Calculated properties

Crystal, Space group, Case, Theory, Remark, Result
Pt2Ir2W, P4/m, 1 + 1 superlattice, DFT-PBEsol, -, volume per atom 15 Å³/atom
Cu2BeSiSe2S2, Pm, 2 + 2 superlattice, DFT-PBEsol, -, volume per atom 18 Å³/atom
WMoRuRh, P4mm, 1 + 1 superlattice, DFT-r2SCAN, -, volume per atom 15 Å³/atom
WMoVSi3C6, P3m1, 1 + 1 superlattice, DFT-HSE06, doubtful: it includes the strain energy of another functional's geometry, formation energy from the elements 0.2 eV atom⁻¹
Ga2Np, P6/mmm, -, DFT (LDA), -, magnetic moment per atom 1.1 Bohr magnetons per atom
SiS2, -, sheet, r2SCAN+D4, -, electron affinity 4.9 eV
HgMgCd4Se4Te2, Pmn2_1, 2 + 2 superlattice, DFT-HSE06, -, ρ 5.618 g/cm^3; average distance from each atom to its closest neighbor 2.680 Å; unit-cell parameter a 4.440 Å; unit cell dimension b 8.861 Å; c lattice constant 18.72 Å; average bond length from Hg to its 4 closest atoms 2.753 Å
AlPdNi, P4/nbm, 2 + 2 superlattice, DFT-r2SCAN, -, volume per atom 13 Å³/atom